crystal & symmetry & theory & result \\
\hline
ordered Hg$_{0.5}$Cd$_{0.25}$Zn$_{0.25}$S & P$\bar{4}$2m & r2SCAN+rVV10 & cell volume per atom 23.7 Å3/atom \\
K$_{3}$CuO$_{2}$ & P4$_{1}$2$_{1}$2 & r2SCAN+U & degree of cancellation of the positive thermal expansivity contribution by negative-γ phonon modes at T = 300 K (Hubbard-corrected r2SCAN) 0.00 % \\